DFT results

## tetragonal AgGaGeSe<sub>4</sub> [I-4], uniaxial [100] strain of +2.4%, laterally clamped
PBEsol results
remark: doubtful
average ε<sub>∞</sub>: 9.498
long-wavelength refractive index n<sub>∞</sub> averaged over polarisation directions: 3.082

## monoclinic Ba<sub>4</sub>SiGeTe<sub>8</sub> [Pm]
r²SCAN results
remark: doubtful
CBM effective mass: 0.68 m₀

## tetragonal ThNBr [P4/nmm]
LDA results
remark: doubtful: it relaxed to a cell whose proportions differ from the given one's by over 8%
lowest optical-branch frequency at the BZ center (negative for an imaginary mode): 84.35 cm^-1

## BaCa3O4 [P4/mmm]
CAM-B3LYP+SOC results
lowest optical-branch frequency at the BZ center (negative for an imaginary mode): -165.9 cm^-1